Crystal; System; Theory; Remark; Energy relative to Si on the surface [eV]
Si absorbed interstitially just under the Al-terminated Al3Ta(110) surface; Si in its lowest-energy position at 2.15–5 Å depth, 1.4 atoms nm⁻²; r²SCAN+rVV10 on rescaled rev-vdW-DF2 geometries; "the same calculation in rev-vdW-DF2 missed its lab check on pure metals; metastable, as a structure with a displaced host atom lies over 1 eV lower; reference state: metastable, as a structure with a displaced host atom lies lower"; 2.67